Computed values

With HISS, we obtain for S_O-Hᵢ in β-gallium oxide (on the O site with 3 Ga neighbours at a mean 1.91 Å, net spin 1 μB at charge +2 and 0 μB at charge +1) (remark: one charge is never the lowest (negative U); the pair isn't bound at some charges; such barriers missed their lab check, and real ones can be far lower) a height of the crossing point above the initial-state minimum in the configuration coordinate diagram, electron capture at q = +2 of 1.86 eV and a Marcus activation energy for electron capture by the defect in charge state +2 of 1.95 eV.